First-principles data

Co$_7$Fe$_2$HfZr$_2$ (C2)
functional: PET-OMat-S (machine-learned potential)
incompressibility: 136 GPa

tetra-auricupride (AuCu), Zn on the Cu site (Zn$_{\mathrm{Cu}}$), sublattice concentration 1/16
functional: r²SCAN+rVV10
substitution energy E$_{sub}$: -0.38 eV